{"formula": "amorphous Al2O3 with 7.2 OH per nm²", "case": "reaction [C6H6N]* + MoCl5 → Cl* + [C6H6N]MoCl4 at a full inhibitor layer of aniline (bound by aniline + OH* → C6H6N* + H2O; 4.5 per nm²), 1.11 nm² cell, gas at 10 Pa", "xc": "transition-state theory on rev-vdW-DF2//r2SCAN+rVV10", "remark": "not checked against measurements; a higher saddle may lie on the way; from a constrained structure, not a true saddle; one patch of a glass that a learned potential made; the constraint may raise the top; the slab has a lower form; with estimated vibrations", "log10 of the net rate per site in s⁻¹, ignoring competing reactions (250 °C)": -24.6, "log10 of the net rate per site in s⁻¹, ignoring competing reactions (400 °C)": -19.6, "log10 of the net rate per site in s⁻¹, ignoring competing reactions (550 °C)": -16.5}